Relaxed structures from a DFT study of interstitial H in amorphous In-Sn-Zn oxide (In:Sn:Zn = 1:1:1)

They can include metastable forms and reference structures, such as a clean host or a free molecule. Learned potentials proposed many of the starting structures, and made any amorphous part.

A periodic cell (HIn20O90Sn20Zn20, charge +1), relaxed in HSE06:
151
Lattice="12.3963 0 0 0 12.3963 0 0 0 12.3963" pbc="T T T"
Sn 8.966 8.202 0.053
Sn 5.487 8.668 0.103
O 9.056 6.242 0.321
O 1.646 2.302 0.389
O 0.548 7.38 0.563
O 7.578 9.495 0.6
O 5.114 10.501 0.634
O 4.302 1.73 0.675
O 11.92 5.031 0.709
Zn 6.08 2.507 1.008
O 12.151 10.197 1.146
In 7.915 11.566 1.069
Zn 10.275 4.087 1.167
O 5.829 4.482 1.155
Sn 1.205 4.088 1.351
In 7.347 5.797 1.439
In 2.507 7.61 1.434
O 3.05 11.833 1.385
O 9.531 2.197 1.539
O 4.612 7.767 1.77
Zn 1.405 10.907 1.775
O 9.997 11.795 1.762
O 9.971 8.277 1.884
H 5.384 4.555 2.023
Zn 11.682 6.741 1.951
In 11.258 1.215 2.219
In 2.833 1.343 2.241
O 1.905 5.794 2.318
O 12.172 3.131 2.483
O 6.544 11.971 2.534
O 8.843 4.67 2.573
O 2.196 9.298 2.648
In 4.613 11.02 2.6
O 0.859 0.275 2.652
O 2.613 3.34 2.697
In 10.708 10.097 2.711
Zn 8.303 2.822 2.913
O 7.027 7.271 2.861
O 6.379 2.562 2.958
Zn 8.582 8.267 3.391
O 4.955 5.268 3.63
O 11.297 6.314 3.732
Sn 5.182 7.357 3.652
O 4.254 0.521 3.776
O 8.908 10.139 3.848
Sn 2.941 4.982 3.873
Sn 6.379 0.909 4.059
O 4.757 9.535 4.065
O 3.217 7.166 4.229
O 8.386 1.517 4.344
O 11.922 10.549 4.278
O 11.188 1.036 4.351
Zn 0.123 3.183 4.383
In 9.55 5.381 4.426
Sn 2.563 9.054 4.627
Sn 0.548 12.318 4.615
O 1.188 4.828 4.896
O 8.96 7.3 5.008
O 2.168 10.989 5.038
O 1.393 1.698 5.167
O 10.581 3.699 5.249
Zn 0.144 6.494 5.189
In 5.74 4.109 5.394
O 0.803 8.351 5.445
Zn 3.496 1.616 5.52
O 3.632 3.791 5.456
O 6.814 11.83 5.451
O 7.645 5.052 5.634
O 5.635 7.166 5.604
O 5.616 1.952 5.666
Sn 8.679 10.652 5.731
Sn 9.775 1.738 5.772
In 5.461 10.285 6.023
O 7.3 9.305 6.227
Sn 12.046 9.864 6.204
Sn 7.506 7.251 6.352
O 3.653 9.264 6.48
O 0.104 11.826 6.527
Zn 2.224 4.554 6.631
O 10.169 9.632 6.609
O 9.244 12.307 6.678
Zn 11.571 3.866 7.012
O 8.243 2.41 7.065
O 2.571 6.341 7.115
Zn 2.551 10.92 7.089
O 2.862 0.58 7.173
O 11.161 1.89 7.191
O 12.099 6.108 7.175
In 6.606 1.044 7.33
In 0.802 1.35 7.33
In 4.302 7.374 7.408
O 5.902 4.523 7.527
O 1.031 3.45 7.619
In 8.081 4.387 7.709
O 8.779 6.511 7.708
O 0.895 9.67 7.792
O 5.383 11.483 7.785
O 6.303 7.545 8.056
O 10.164 4.311 8.338
In 1.188 7.526 8.315
Sn 10.592 6.302 8.459
O 5.234 2.027 8.669
O 11.216 8.159 8.711
In 9.476 0.009 8.795
O 8.436 10.412 8.884
In 3.821 0.433 9.038
O 3.153 7.838 9.128
O 7.415 0.409 9.182
O 0.576 0.539 9.217
O 2.745 10.973 9.242
Sn 5.226 4.014 9.302
Zn 1.332 4.151 9.386
In 6.464 10.824 9.501
Sn 0.688 10.937 9.528
O 11.012 10.998 9.512
Sn 9.889 9.303 9.56
O 7.492 5.14 9.747
O 3.25 4.021 9.799
Zn 10.726 3.284 9.924
O 9.888 1.557 10.024
O 5.01 5.949 9.954
O 1.145 6.06 9.959
Sn 6.69 7.086 9.981
Zn 3.046 9.321 10.316
O 10.691 5.964 10.396
O 8.543 7.948 10.388
O 1.006 9.171 10.434
O 0.161 3.132 10.505
O 5.814 9.021 10.452
Zn 6.369 1.354 10.59
O 5.156 12.14 10.599
O 2.759 1.353 10.667
In 3.12 6.264 10.703
Zn 8.964 5.252 10.999
O 5.432 3.112 11.083
Sn 0.71 1.329 11.151
Zn 12.28 6.016 11.465
O 0.645 11.71 11.471
O 10.454 9.271 11.559
Sn 3.455 2.962 11.673
O 9.62 3.587 11.69
O 9.048 11.943 11.713
Sn 9.298 1.617 11.948
O 3.477 8.077 11.892
O 6.612 7.064 12.099
Zn 0.078 8.954 12.051
In 11.021 11.41 12.176
Zn 4.211 12.171 12.244
O 2.653 4.727 12.292
O 11.383 1.147 12.378
O 7.309 1.372 12.368

A periodic cell (HIn20O90Sn20Zn20, charge -1), relaxed in r2SCAN:
151
Lattice="12.3963 0 0 0 12.3963 0 0 0 12.3963" pbc="T T T"
O 11.419 1.18 0.011
O 2.785 4.753 0.016
Sn 8.946 8.24 0.039
O 7.346 1.321 0.092
Sn 5.568 8.792 0.178
O 1.678 2.308 0.386
O 7.576 9.688 0.436
O 9.203 6.318 0.465
O 0.604 7.398 0.523
O 6.73 4.322 0.562
O 5.087 10.616 0.646
O 11.913 5.027 0.701
O 4.397 1.8 0.796
Zn 10.002 4.481 0.874
In 7.863 11.705 0.969
Zn 6.137 2.613 1.149
O 12.118 10.219 1.18
Sn 1.223 4.103 1.316
O 3.028 11.91 1.349
In 2.561 7.682 1.37
O 9.614 2.454 1.475
In 7.45 5.872 1.6
Zn 1.391 10.966 1.681
O 9.93 11.913 1.735
O 4.634 7.856 1.791
O 9.78 8.503 1.926
Zn 12.055 6.633 2.056
In 11.278 1.365 2.192
In 2.839 1.391 2.283
O 1.831 5.88 2.31
O 0.873 0.319 2.603
O 12.333 3.157 2.576
O 2.688 3.417 2.61
O 2.26 9.383 2.589
In 4.56 11.085 2.62
O 6.553 11.979 2.567
O 8.941 4.818 2.821
In 10.616 10.223 2.753
O 7.032 7.418 2.903
Zn 8.442 2.961 2.963
O 6.431 2.728 3.145
O 4.97 5.376 3.481
Zn 8.66 8.226 3.549
Sn 5.186 7.436 3.67
O 4.287 0.566 3.77
Sn 2.961 5.025 3.812
O 11.589 6.595 3.824
Sn 6.498 0.866 4.092
O 4.769 9.585 4.091
O 8.974 10.075 4.102
O 8.489 1.429 4.178
O 3.199 7.196 4.248
O 11.227 0.948 4.272
O 11.907 10.575 4.299
Zn 0.296 3.221 4.446
In 10.034 5.49 4.55
Sn 2.582 9.118 4.594
Sn 0.599 12.31 4.563
In 5.744 3.945 4.93
O 2.267 11.084 4.925
O 1.319 4.837 4.975
O 10.643 3.553 5.14
O 8.848 7.101 5.121
O 1.446 1.695 5.154
O 3.684 3.662 5.223
O 0.828 8.497 5.405
Zn 3.553 1.573 5.505
Zn 0.48 6.565 5.481
O 5.547 7.282 5.631
O 6.878 11.774 5.569
Sn 9.878 1.606 5.662
O 5.672 1.881 5.659
O 7.207 4.965 5.995
Sn 8.692 10.534 5.99
In 5.482 10.175 6.121
Sn 12.056 9.904 6.237
O 7.306 9.175 6.398
Sn 7.375 7.064 6.481
O 3.602 9.265 6.501
O 0.195 11.846 6.502
O 11.417 5.867 6.642
Zn 2.515 4.574 6.745
O 9.506 12.205 6.651
O 10.24 9.499 6.847
O 8.312 2.166 6.888
Zn 11.606 3.825 6.955
Zn 2.539 10.932 7.022
O 1.992 6.56 7.08
O 2.891 0.499 7.153
O 11.22 1.832 7.159
In 6.575 0.973 7.349
In 0.876 1.376 7.322
In 4.108 7.123 7.319
O 4.357 4.982 7.508
O 1.103 3.506 7.597
In 8.23 4.092 7.611
O 0.956 9.772 7.831
O 8.607 6.372 7.933
O 5.446 11.443 7.865
O 6.158 7.393 8.133
O 10.177 4.167 8.285
O 5.011 2.024 8.387
Sn 10.521 6.194 8.413
In 1.21 7.752 8.702
O 8.533 10.543 8.727
In 9.627 0.2 8.756
O 11.323 8.002 8.768
In 3.853 0.39 9.06
Sn 5.033 3.952 9.101
O 0.752 0.55 9.227
O 7.5 0.533 9.214
O 7.039 3.837 9.22
O 3.308 7.727 9.169
Zn 1.277 4.211 9.392
Sn 9.992 9.361 9.429
O 2.879 10.908 9.352
O 11.124 11.041 9.455
Sn 0.821 10.937 9.603
In 6.632 10.892 9.568
O 3.151 3.955 9.923
O 10.115 1.677 10.047
Sn 6.743 7.143 10.043
Zn 10.674 3.628 10.13
O 1.254 6.076 10.079
Zn 3.606 9.315 10.194
O 10.865 5.685 10.286
O 5.22 5.759 10.271
O 8.538 8.22 10.325
H 7.89 5.822 10.365
O 1.02 9.116 10.441
O 5.738 9.109 10.443
Zn 6.457 1.398 10.649
O 0.175 3.173 10.565
O 5.274 12.177 10.628
O 2.863 1.204 10.82
In 3.26 6.205 10.785
O 5.372 2.983 10.967
Zn 7.396 4.342 11.145
Sn 0.728 1.354 11.153
Zn 12.276 6.074 11.476
O 10.504 9.303 11.515
O 0.662 11.716 11.517
O 9.238 3.669 11.558
O 9.096 12.02 11.586
Sn 3.498 2.942 11.731
Sn 9.352 1.683 11.934
O 3.595 8.106 11.879
Zn 0.033 8.968 12.063
O 6.786 7.267 12.217
In 11.002 11.42 12.183
Zn 4.167 12.271 12.2

A periodic cell (HIn20O90Sn20Zn20, charge -1), relaxed in HSE06:
151
Lattice="12.3963 0 0 0 12.3963 0 0 0 12.3963" pbc="T T T"
O 11.431 1.179 0.008
O 2.784 4.73 0.004
O 7.368 1.314 0.079
Sn 8.927 8.251 0.062
Sn 5.555 8.786 0.181
O 1.682 2.304 0.37
O 7.564 9.696 0.449
O 9.187 6.336 0.474
O 0.627 7.399 0.527
O 6.74 4.322 0.566
O 11.942 5.015 0.702
O 5.061 10.593 0.652
O 4.391 1.801 0.783
Zn 10.01 4.491 0.855
In 7.895 11.705 0.977
Zn 6.14 2.607 1.139
O 12.128 10.231 1.186
Sn 1.245 4.085 1.311
In 2.573 7.676 1.38
O 3.04 11.906 1.377
O 9.63 2.438 1.47
In 7.452 5.868 1.599
Zn 1.402 10.955 1.744
O 9.945 11.91 1.744
O 4.633 7.856 1.797
O 9.756 8.526 1.932
Zn 12.109 6.599 2.065
In 11.294 1.369 2.192
In 2.853 1.385 2.28
O 1.856 5.862 2.3
O 6.566 12.008 2.548
O 0.882 0.328 2.62
O 12.357 3.149 2.566
O 2.696 3.405 2.611
O 2.241 9.35 2.604
In 4.594 11.1 2.621
O 8.941 4.812 2.804
In 10.618 10.221 2.753
O 7.015 7.394 2.906
Zn 8.46 2.949 2.956
O 6.445 2.723 3.148
O 4.959 5.38 3.503
Zn 8.63 8.239 3.55
Sn 5.176 7.434 3.674
O 4.301 0.57 3.761
Sn 2.966 5.013 3.811
O 11.593 6.576 3.822
Sn 6.51 0.869 4.092
O 4.769 9.595 4.077
O 8.962 10.091 4.081
O 8.492 1.428 4.191
O 3.204 7.204 4.245
O 11.222 0.969 4.274
O 11.899 10.596 4.292
Zn 0.297 3.222 4.442
In 10.026 5.492 4.517
Sn 2.588 9.121 4.597
Sn 0.586 12.326 4.57
In 5.747 3.934 4.923
O 2.24 11.076 4.922
O 1.334 4.843 4.968
O 10.626 3.576 5.132
O 8.825 7.077 5.104
O 1.443 1.691 5.161
O 3.696 3.67 5.224
O 0.83 8.513 5.394
Zn 3.553 1.575 5.504
Zn 0.478 6.573 5.485
O 6.874 11.768 5.541
O 5.554 7.325 5.634
Sn 9.871 1.618 5.676
O 5.678 1.875 5.651
O 7.161 4.979 6.016
Sn 8.704 10.553 5.958
In 5.501 10.164 6.105
Sn 12.067 9.917 6.221
O 7.332 9.193 6.402
Sn 7.374 7.075 6.482
O 3.616 9.282 6.483
O 0.188 11.852 6.496
Zn 2.508 4.589 6.748
O 11.445 5.878 6.682
O 9.449 12.228 6.689
O 10.25 9.534 6.783
O 8.288 2.2 6.86
Zn 11.597 3.843 6.956
Zn 2.538 10.936 7.012
O 11.24 1.86 7.116
O 2.007 6.588 7.082
O 2.885 0.505 7.162
In 6.579 0.982 7.343
In 0.872 1.382 7.325
In 4.117 7.125 7.332
O 4.34 4.991 7.537
O 1.107 3.506 7.598
In 8.208 4.107 7.607
O 0.945 9.774 7.826
O 5.454 11.436 7.842
O 8.611 6.379 7.912
O 6.169 7.403 8.139
O 10.148 4.179 8.274
O 5.018 2.02 8.394
Sn 10.51 6.198 8.414
In 1.214 7.757 8.701
In 9.586 0.13 8.811
O 11.28 8.013 8.766
O 8.539 10.518 8.811
In 3.848 0.39 9.056
Sn 5.03 3.949 9.106
O 0.743 0.54 9.219
O 7.476 0.511 9.2
O 7.025 3.855 9.216
O 3.306 7.732 9.168
Zn 1.284 4.2 9.399
O 2.865 10.913 9.356
Sn 9.99 9.345 9.505
In 6.604 10.882 9.544
O 11.119 11.018 9.465
Sn 0.81 10.935 9.592
O 3.159 3.946 9.927
O 10.075 1.654 10.04
Zn 10.666 3.605 10.102
O 1.276 6.08 10.073
Sn 6.73 7.15 10.054
Zn 3.6 9.314 10.193
O 10.9 5.669 10.261
O 5.212 5.767 10.266
H 7.88 5.839 10.339
O 8.537 8.202 10.368
O 0.996 9.118 10.427
O 5.738 9.107 10.447
O 0.169 3.142 10.541
O 5.257 12.162 10.616
Zn 6.445 1.379 10.651
O 2.854 1.206 10.807
In 3.265 6.205 10.784
O 5.366 2.976 10.963
Sn 0.732 1.344 11.143
Zn 7.405 4.338 11.147
Zn 12.298 6.058 11.471
O 0.652 11.718 11.496
O 9.251 3.657 11.558
O 10.497 9.301 11.553
O 9.126 12.022 11.61
Sn 3.497 2.931 11.72
Sn 9.368 1.679 11.938
O 3.596 8.09 11.887
Zn 0.046 8.972 12.078
O 6.769 7.275 12.22
In 11.023 11.428 12.205
Zn 4.16 12.26 12.203

A periodic cell (HIn20O90Sn20Zn20, charge -1), relaxed in r2SCAN:
151
Lattice="12.3963 0 0 0 12.3963 0 0 0 12.3963" pbc="T T T"
O 11.378 1.189 0.001
O 2.726 4.75 0.007
Sn 9.002 8.114 0.049
O 7.313 1.295 0.127
Sn 5.599 8.721 0.244
O 1.64 2.31 0.389
O 9.184 6.217 0.517
O 0.555 7.416 0.523
O 6.65 4.31 0.649
O 7.696 9.531 0.57
O 11.876 5.05 0.717
O 5.366 10.611 0.733
O 4.367 1.928 0.814
Zn 10.023 4.4 0.903
In 7.831 11.614 0.971
O 12.16 10.247 1.117
Zn 6.111 2.577 1.241
Sn 1.187 4.128 1.346
In 2.534 7.633 1.407
O 3.122 11.862 1.404
O 9.592 2.424 1.495
In 7.441 5.806 1.687
Zn 1.444 10.943 1.707
O 9.938 11.864 1.707
O 4.65 7.893 1.85
O 10.028 8.315 1.935
Zn 11.715 6.835 1.961
In 11.281 1.334 2.19
In 2.854 1.393 2.213
O 1.879 5.864 2.325
O 0.894 0.304 2.582
O 12.269 3.16 2.57
O 2.215 9.335 2.604
O 6.635 12.021 2.621
O 2.612 3.393 2.674
In 10.68 10.188 2.697
In 4.669 11.143 2.665
O 8.943 4.8 2.878
O 7.077 7.428 2.899
Zn 8.484 2.945 3.02
O 6.471 2.758 3.195
O 5.016 5.388 3.487
Zn 8.747 8.169 3.529
Sn 5.225 7.45 3.701
O 4.338 0.624 3.775
Sn 2.989 5.03 3.812
O 11.599 6.545 3.796
O 8.999 10.046 3.997
Sn 6.521 0.906 4.133
O 4.798 9.607 4.102
O 8.512 1.442 4.248
O 11.217 0.91 4.274
O 3.241 7.199 4.272
O 11.93 10.582 4.269
Zn 0.322 3.251 4.418
In 10.06 5.474 4.585
Sn 2.598 9.119 4.594
Sn 0.621 12.322 4.553
O 2.3 11.095 4.924
In 5.775 3.982 4.965
O 1.347 4.853 4.994
O 1.433 1.721 5.12
O 8.882 7.098 5.135
O 10.66 3.55 5.16
O 3.717 3.701 5.245
Zn 0.475 6.57 5.424
O 0.833 8.49 5.371
Zn 3.565 1.638 5.461
O 6.905 11.778 5.555
Sn 9.912 1.606 5.704
O 5.714 1.922 5.695
O 5.584 7.289 5.651
Sn 8.709 10.56 5.877
O 7.243 4.982 6.031
In 5.497 10.184 6.123
Sn 12.047 9.895 6.197
O 7.34 9.202 6.348
Sn 7.41 7.094 6.492
O 3.613 9.273 6.494
O 0.251 11.833 6.498
O 11.44 5.888 6.664
O 9.483 12.199 6.691
Zn 2.547 4.627 6.758
O 10.215 9.514 6.772
O 8.34 2.163 6.976
Zn 11.646 3.849 6.961
Zn 2.541 10.992 7.009
O 2.929 0.644 7.096
O 11.264 1.862 7.149
O 2.034 6.592 7.096
In 0.91 1.423 7.292
In 4.101 7.213 7.349
In 6.592 0.979 7.367
O 4.412 5.066 7.511
O 1.145 3.547 7.612
In 8.25 4.099 7.644
O 0.849 9.717 7.814
O 5.439 11.488 7.831
O 8.596 6.393 7.973
O 6.164 7.533 8.12
O 10.201 4.171 8.292
O 5.102 2.111 8.423
Sn 10.52 6.193 8.434
In 1.2 7.763 8.675
In 9.559 0.145 8.819
O 11.289 8.008 8.768
O 8.47 10.472 8.847
In 3.814 0.493 9.019
O 2.754 11.03 9.05
Sn 5.089 4.041 9.099
O 0.6 0.62 9.183
O 3.307 7.839 9.234
O 7.45 0.522 9.268
O 7.106 4.214 9.318
Zn 1.296 4.229 9.412
Sn 9.946 9.306 9.461
Sn 0.746 11.01 9.499
O 11.054 11.014 9.48
In 6.543 10.924 9.565
O 3.211 4.1 9.929
Sn 6.634 7.334 10.034
O 10.048 1.675 10.058
O 1.232 6.113 10.068
Zn 10.619 3.636 10.158
O 10.814 5.701 10.323
O 5.289 5.854 10.276
O 8.567 7.957 10.324
O 1.039 9.185 10.392
Zn 3.22 9.393 10.39
O 5.805 9.162 10.546
O 0.13 3.238 10.567
O 5.162 12.196 10.605
Zn 6.364 1.343 10.75
O 2.759 1.391 10.659
In 3.257 6.215 10.784
O 5.404 3.036 10.95
Sn 0.682 1.407 11.12
Zn 7.269 4.162 11.263
O 0.625 11.764 11.435
Zn 12.271 6.057 11.482
O 10.48 9.237 11.505
O 9.165 3.647 11.583
H 3.004 10.457 11.608
O 9.054 11.983 11.593
Sn 3.487 2.964 11.728
Sn 9.308 1.652 11.954
O 3.626 7.954 11.971
Zn 0.086 8.994 12.021
In 10.998 11.426 12.141
Zn 4.012 11.668 12.058
O 6.806 7.184 12.163

A periodic cell (HIn20O90Sn20Zn20, charge -1), relaxed in HSE06:
151
Lattice="12.3963 0 0 0 12.3963 0 0 0 12.3963" pbc="T T T"
O 11.39 1.193 -0.001
O 7.336 1.294 0.114
Sn 8.983 8.137 0.073
Sn 5.561 8.697 0.249
O 1.642 2.312 0.377
O 9.182 6.247 0.524
O 0.564 7.418 0.528
O 6.671 4.316 0.648
O 7.697 9.554 0.583
O 11.897 5.041 0.717
O 4.361 1.958 0.811
O 5.328 10.563 0.75
Zn 10.031 4.404 0.885
In 7.884 11.618 0.995
O 12.173 10.259 1.12
Zn 6.116 2.583 1.234
Sn 1.202 4.119 1.345
In 2.534 7.618 1.421
O 3.137 11.867 1.42
O 9.61 2.408 1.49
In 7.455 5.809 1.681
O 9.966 11.863 1.725
Zn 1.459 10.937 1.753
O 4.643 7.859 1.857
O 10.022 8.33 1.945
Zn 11.714 6.831 1.955
In 11.299 1.341 2.193
In 2.869 1.393 2.203
O 1.906 5.843 2.321
O 0.907 0.312 2.598
O 12.289 3.156 2.563
O 2.216 9.312 2.614
O 6.639 12.044 2.593
O 2.615 3.383 2.679
In 10.69 10.183 2.702
In 4.689 11.151 2.667
O 8.946 4.792 2.859
O 7.062 7.407 2.902
Zn 8.497 2.931 3.01
O 6.483 2.748 3.199
O 5.005 5.384 3.515
Zn 8.723 8.182 3.536
Sn 5.216 7.439 3.705
O 4.353 0.622 3.767
Sn 2.994 5.016 3.816
O 11.596 6.528 3.79
O 8.997 10.058 3.984
Sn 6.532 0.9 4.131
O 4.798 9.61 4.089
O 11.219 0.927 4.277
O 8.515 1.438 4.257
O 3.245 7.203 4.276
O 11.937 10.597 4.259
Zn 0.33 3.248 4.414
In 10.053 5.47 4.557
Sn 2.608 9.119 4.597
Sn 0.615 12.333 4.559
O 2.281 11.084 4.926
In 5.777 3.964 4.959
O 1.36 4.858 4.99
O 1.431 1.715 5.13
O 8.859 7.067 5.121
O 10.641 3.566 5.159
O 3.728 3.703 5.25
Zn 0.468 6.575 5.419
O 0.84 8.502 5.36
Zn 3.566 1.635 5.463
O 6.907 11.761 5.519
Sn 9.904 1.612 5.714
O 5.722 1.907 5.688
O 5.593 7.326 5.652
Sn 8.718 10.574 5.855
O 7.198 4.988 6.052
In 5.52 10.168 6.104
Sn 12.064 9.905 6.181
O 7.366 9.21 6.351
Sn 7.408 7.099 6.493
O 3.632 9.283 6.481
O 0.248 11.835 6.491
O 11.462 5.899 6.695
O 10.232 9.54 6.7
O 9.439 12.213 6.715
Zn 2.542 4.643 6.765
O 8.32 2.185 6.953
Zn 11.637 3.863 6.962
Zn 2.553 10.997 7.005
O 2.923 0.652 7.105
O 11.277 1.879 7.116
O 2.049 6.617 7.103
In 0.906 1.429 7.294
In 6.589 0.989 7.37
In 4.108 7.22 7.36
O 4.398 5.079 7.542
O 1.147 3.548 7.615
In 8.233 4.108 7.637
O 0.836 9.714 7.811
O 5.455 11.481 7.802
O 8.596 6.396 7.958
O 6.172 7.542 8.125
O 10.175 4.183 8.278
O 5.096 2.112 8.424
Sn 10.508 6.198 8.43
In 1.204 7.768 8.675
O 11.244 8.018 8.767
In 9.525 0.094 8.856
O 8.47 10.455 8.911
In 3.799 0.504 9.021
O 2.734 11.044 9.048
Sn 5.089 4.04 9.105
O 0.595 0.614 9.175
O 3.308 7.844 9.237
O 7.428 0.5 9.262
O 7.095 4.198 9.309
Zn 1.305 4.226 9.419
Sn 9.939 9.295 9.522
In 6.516 10.916 9.542
Sn 0.727 11.012 9.483
O 11.045 10.996 9.48
O 3.225 4.113 9.938
Sn 6.623 7.36 10.041
O 10.014 1.652 10.052
Zn 10.614 3.617 10.128
O 1.252 6.122 10.064
O 10.842 5.689 10.294
O 5.303 5.869 10.275
O 8.555 7.948 10.35
O 1.018 9.193 10.377
Zn 3.195 9.403 10.377
O 0.125 3.217 10.545
O 2.745 1.422 10.638
O 5.801 9.17 10.554
O 5.138 12.182 10.593
Zn 6.349 1.323 10.761
In 3.269 6.217 10.777
O 5.397 3.031 10.948
Sn 0.686 1.407 11.11
Zn 7.281 4.153 11.257
O 0.613 11.772 11.41
Zn 12.286 6.04 11.474
O 10.471 9.234 11.533
O 9.181 3.637 11.582
H 2.956 10.44 11.629
O 9.09 11.988 11.625
Sn 3.484 2.968 11.722
Sn 9.324 1.651 11.956
O 3.623 7.932 11.984
Zn 0.095 8.998 12.029
Zn 4.01 11.621 12.06
O 6.795 7.208 12.171
In 11.023 11.441 12.165
O 2.715 4.738 12.393
